Formula; Case; Theory; Remark; Result
a-SiO₂ (4.1 OH/nm²); "reaction O-H* + Ru(EtCp)2 → O-Ru(EtCp)* + EtCpH (Ru(EtCp)2 = bis(ethylcyclopentadienyl)ruthenium) at a full inhibitor layer of butyl(dimethylamino)dimethylsilane (bound by SiMe2(nBu)(NMe2) + H* → SiC6H15* + C2H7N; 2.1 per nm²), cell footprint 1.45 nm², gas pressure set to 10 Pa"; transition-state theory on ωB97M-V//r²SCAN+rVV10; "not checked against measurements; an unconfirmed saddle; one patch of a glass that a learned potential made; the slab has a lower form; with estimated vibrations"; "Arrhenius activation energy of the reaction from the adsorbed state at 250 °C 2.81 eV; log10 k_fwd (k_fwd in s⁻¹, adsorbed reactant) at 250 °C -16.0; log10 of the backward rate constant (s⁻¹) at 250 °C 8.2; log10 of the reaction probability at 250 °C -27.0"
clean Cu(111) surface; "reaction RuO4 → RuO4* (between the inhibitors) at a full inhibitor layer of benzotriazole (bound by benzotriazole → C6H4N3* + ½ H2; 4.7 per nm²), less one molecule per cell,, cell footprint 1.48 nm², gas pressure set to 10 Pa"; transition-state theory on rev-vdW-DF2//r²SCAN+rVV10; "not checked against measurements; from a constrained structure, not a true saddle; the adsorbed precursor is ionized, so this holds only at about one per cell; the inhibitors move aside, over an unknown barrier; the top may be a constrained point on the way into the layer; with estimated vibrations"; "Arrhenius activation energy of the reaction from the adsorbed state at 250 °C 0.33 eV; log10 k_fwd (k_fwd in s⁻¹, adsorbed reactant) at 250 °C 8.9"
bare Ru(0001); "reaction RuCp2 → C10H9Ru* + H* (by C-H scission; RuCp2 = bis(cyclopentadienyl)ruthenium) at a full inhibitor layer of trimethoxy(propyl)silane (bound by Si(nPr)(OMe)3 → SiC6H15O3* + ½ H2; 1.9 per nm²), less one molecule per cell,, 1.57 nm² cell, gas at 10 Pa"; transition-state theory on rev-vdW-DF2//r²SCAN+rVV10; "not checked against measurements; from a constrained structure, not a true saddle; the top may be a constrained point on the way into the layer; with estimated vibrations"; "Arrhenius activation energy of the reaction from the adsorbed state at 250 °C 0.73 eV; log10 k_fwd (k_fwd in s⁻¹, adsorbed reactant) at 250 °C 5.0; log10 of the backward rate constant (s⁻¹) at 250 °C -3.6; log10 of the reaction probability at 250 °C -3.7"
a-HfO₂ (6.7 OH/nm²); "reaction O-H* + HfI4 → O-HfI3* + HI at a full inhibitor layer of acetylacetone (enol) (bound by Hacac + OH* → C5H7O2* + H2O; 3.3 per nm²), cell footprint 1.19 nm², gas pressure set to 10 Pa"; transition-state theory on optB88-vdW//r²SCAN+rVV10; "not checked against measurements; a surface atom is drawn up, over an unknown barrier; an unconfirmed saddle; one patch of a glass that a learned potential made; with estimated vibrations"; "Arrhenius activation energy of the reaction from the adsorbed state at 250 °C 1.03 eV; log10 k_fwd (k_fwd in s⁻¹, adsorbed reactant) at 250 °C 2.5; log10 of the backward rate constant (s⁻¹) at 250 °C 6.5; log10 of the reaction probability at 250 °C -9.3"